Simulation summary

At the PBE0 level, W2S3Se (P3m1) shows a computed band gap of 2.0 eV.